DFT results

DD-PBE0 on HSE06 geometries gives a nearest-neighbor Sc_{Mg}–Li_{Mg} pair in B1 MgO (charge +1, spin 1/2, about Cs symmetry, nucleus: Sc with 6 O at 2.06 to 2.13 Å, part of the defect, 3.6 Å from the atom with the most spin) (remark: not checked against measurements; HSE06, which gave the structure, may spread the hole too far) an eQV_zz/h at the ⁴⁵Sc nucleus of 2.94 MHz. DD-PBE0 on HSE06 geometries predicts that a nearest-neighbor Sc_{Zr}–C_{O} pair in monoclinic ZrO2 in P2_1/c (charge +1, spin 1, on the O site with 3 Zr at a mean 2.09 Å, about C1 symmetry, nucleus: Sc with 6 O at 2.03 to 2.22 Å and 1 C at 2.37 Å, part of the defect, 2.37 Å from the atom with the most spin) (remark: not checked against measurements; the sign means little, as η is near 1) has an eQV_zz/h at the ⁴⁵Sc nucleus of 15.2 MHz. HSE gives Fe on Ga's site next to Sc on Ga's site in wurtzite GaN in P63mc (charge +1, spin 2, about C1 symmetry, nucleus: Sc with 4 N at 2.04 to 2.13 Å, part of the defect, 3.2 Å from the atom with the most spin) (remark: not checked against measurements) an eQV_zz/h at the ⁴⁵Sc nucleus of -7.86 MHz and an asymmetry parameter of the electric-field-gradient (EFG) tensor of 0.60. DD-PBE0 on HSE06 geometries predicts that Sc on Al's site next to a vacancy of N in wurtzite AlN in P63mc (charge +2, spin 1/2, about Cs symmetry, nucleus: Sc with 3 N at 2.01 to 2.06 Å, part of the defect and with the most spin) (remark: not checked against measurements) has an eQV_zz/h at the ⁴⁵Sc nucleus of -29.1 MHz. DD-PBE0 on HSE06 geometries predicts that a nearest-neighbor Sc_{Hf}–In_{Hf} pair in m-HfO2 (charge -1, spin 1/2, about C1 symmetry, nucleus: Sc with 7 O at 2.09 to 2.26 Å, part of the defect, 2.1 Å from the atom with the most spin) (remark: not checked against measurements; a lower, rearranged state exists) has an eQV_zz/h at the ⁴⁵Sc nucleus of -14.0 MHz. PBEsol on HSE06 geometries predicts that Ga on Si's site next to Sc on Si's site in 4H-SiC in P63mc (4H polytype, charge -1, spin 1/2, on the hexagonal site of Si and the quasi-cubic site of Si, about Cs symmetry, nucleus: Sc with 4 C at 2.10 to 2.17 Å, part of the defect, 2.12 Å from the atom with the most spin) (remark: not checked against measurements) has an eQV_zz/h at the ⁴⁵Sc nucleus of 9.53 MHz.